Calculations on β-P4Ru with DFT-r2SCAN yield a r2SCAN-calculated gap in the absence of spin-orbit effects of 1.31 eV. As measured, it has a band gap of 0.64 eV (h, triclinic, powder, 400 to 550 K, thermal gap, twice the resistivity activation energy, resistivity vs temperature).

Calculations on monoclinic Mg2Mn3O8 (space group C2/m) with r2SCAN+U yield an electron DOS effective mass of 4.8 mₑ, a conduction band effective density of states Nc at 300 K of 2.6e+20 cm^-3, an energy separation to the next conduction band of the same spin of 0.01 eV, a hole effective mass mh* of 6.1 mₑ, a hole DOS effective mass of 10 mₑ and a valence-band effective DOS at 300 K of 7.9e+20 cm^-3.

With r2SCAN + SOC, we obtain for Sr2In3PaSe6 (space group C2/m) a hole-band spin splitting of 0.00 meV, a VB spin-splitting coefficient α of 0.00 eV Å, a spin-splitting energy ΔE (CB) of 0.00 meV and a conduction band spin splitting parameter αc of 0.00 eV Å.

Calculations on monoclinic BaO11P4 (space group P21/c) with DFT-r2SCAN yield a volumetric mass density of 2.56 g/cc.

Calculations on rhombohedral AlGaSe6Zn3 (space group R3) with DFT-r2SCAN yield an electron DOS effective mass of 0.19 mₑ, a conduction band effective density of states Nc at 300 K of 2e+18 cm^-3, an energy offset of the second conduction band from the first of 0.69 eV, a hole effective mass mh* of 1.1 mₑ, a hole DOS effective mass of 2.9 mₑ and a valence-band effective DOS at 300 K of 1.2e+20 cm^-3.

Calculations on monoclinic AgBr5 (space group P21/m) with r2SCAN+rVV10 yield an electric field gradient Vzz at Ag of 9.12 ×10²¹ V/m² and a η of the EFG at Ag of 0.89.

With r2SCAN+rVV10, we obtain for trigonal Cl6HgPd (space group P-31c) a me* of 6.60 mₑ.

With DFT-r2SCAN, we obtain for monoclinic Co2Mg3Sc4 (space group P2/m) a single-crystal elastic constant C46 of -6.0 GPa.

With DFT-r2SCAN, we obtain for tetragonal Co4LiSb4V3 (space group I-42m) a Co quadrupolar coupling constant CQ (absolute value) of 37.7 MHz and a maximum cobalt nuclear quadrupole resonance (NQR) frequency of 8.04 MHz.

Calculations on Nb2CuAs (space group P21/m) with DFT-r2SCAN yield a CIE L* of 77, a redness (a*) of 1, a CIE b* of 2 and a C* value in CIELAB color space of 2.

Calculations on monoclinic K2TbTe4Tm (space group P2/m) with r2SCAN+rVV10 yield a Tm–Te nearest-neighbor distance of 3.06 Å, a Tb–Te nearest-neighbor distance of 3.09 Å and a K–Te nearest-neighbor distance of 3.46 Å.

Calculations on tetragonal La3PtTe2 (space group I4/mmm) with r2SCAN+rVV10 yield an inverse volume compressibility of 55.0 GPa.

With r2SCAN shifted to the HSE06 gap + SOC, we obtain for orthorhombic Br2Pb2S (space group Cmcm) a static index of refraction (electronic only) of 2.60, an electronic dielectric constant of 6.77, a refractive index at a wavelength of 589 nm of 2.93, a Δn(λ → ∞) of 0.060, a refractive-index anisotropy at 589 nm of 0.067 and an optical absorption edge at 1 μm⁻¹ (direct transitions only) of 2.34 eV.

Calculations on orthorhombic AlCuHf (space group Imm2) with DFT-r2SCAN yield an interband ε2 at 0.5 eV of 30, an interband ε2 at 0.75 eV of 30, an interband ε2 at 1 eV of 35, an interband ε2 at 1.25 eV of 27, an interband ε2 at 1.5 eV of 18 and an interband ε2 at 2 eV of 14.

Calculations on BaCaAg2Au2 (space group P-3m1) with DFT-r2SCAN yield a Fermi-level density of states g(EF) in the presence of SOC of 0.31 per eV per atom.

With DFT-r2SCAN, we obtain for monoclinic Mg3O6W (space group P21/c) an electric field gradient Vzz at W of 9.92 ×10²¹ V/m² and a η of the EFG at W of 0.98.

Calculations on LiFe5O8 (space group P4332) with r2SCAN+U yield a me* of 3.00 mₑ.

With DFT-r2SCAN, we obtain for LaIr2Si (space group Cmcm) a reflectivity for light of wavelength 450 nm of 50 %, a reflectivity for light of wavelength 550 nm of 52 %, a reflectivity for light of wavelength 633 nm of 50 % and a reflectivity for light of wavelength 650 nm of 51 %.

Calculations on monoclinic BaF5Rh (space group C2/c) with DFT-HSE06 yield a computed minimum direct band gap of 2.87 eV and a computed band gap in the presence of spin-orbit coupling of 2.83 eV.

Calculations on hexagonal Ge4Ni11Y3 (space group P63/mmc) with DFT-r2SCAN yield an average Bader volume of Y of 13.8 Å^3, an average Bader volume of Ni of 13.2 Å^3 and an average Bader volume of Ge of 16.1 Å^3.

Calculations on monoclinic Nb2VW8 (space group C2/m) with DFT-r2SCAN yield a single-crystal elastic constant C44 of 108 GPa, a single-crystal elastic constant C55 of 115 GPa, a single-crystal elastic constant C66 of 109 GPa, a single-crystal elastic constant C15 of -14.5 GPa, a single-crystal elastic constant C25 of 1.4 GPa and a single-crystal elastic constant C35 of 17.0 GPa.

With DFT-HSE06, we obtain for trigonal Mg2S3Sr (space group P-3m1) a computed minimum direct band gap of 3.98 eV and a computed band gap in the presence of spin-orbit coupling of 3.53 eV.

With DFT-r2SCAN, we obtain for tetragonal Al3GaSc12 (space group P4/mmm) an E_f of -0.28 eV atom⁻¹.

Calculations on orthorhombic Ba2MnN3 (space group Cmce) with r2SCAN shifted to the HSE06 gap yield a computed energy difference ΔE (absorption onset minus band gap) of 0.23 eV, an optical absorption edge at 10 μm⁻¹ (direct transitions only) of 1.77 eV, a direct absorption coefficient at 589 nm of 13 per μm and a maximum theoretical PV efficiency for a 0.5-micrometer-thick absorber (direct absorption only) of 25.3 %.